Task: estimate the r2SCAN meta-GGA result for Zn$_{6}$CuPdBa$_{2}$ (Fm$\bar{3}$m, No. 225).
Answer: interband ε2 (0.5 eV) 22, interband ε2 (0.75 eV) 30, interband ε2 (1 eV) 11, interband ε2 (1.25 eV) 11, interband ε2 (1.5 eV) 13 and interband ε2 (2 eV) 24

Task: estimate the r2SCAN meta-GGA result for Ga$_{3}$Co$_{2}$ (P$\bar{3}$m1, No. 164).
Answer: interband ε2 (3 eV) 11 and interband ε2 (5 eV) 15